Computed values

compound  symmetry  system  functional  calculated E_g [eV]
Ag3Cu3In2  Pmm2  uniaxial strain ∥ [100]: -1%  TPSS  0.00
CdCu3S4  P4mm  -  DFT-PBEsol  0.00